Q: What does r2SCAN+rVV10 give for orthorhombic YPdSi₂(150) surface (space group No. 63)?
A: The vacuum work function is 4.17 eV.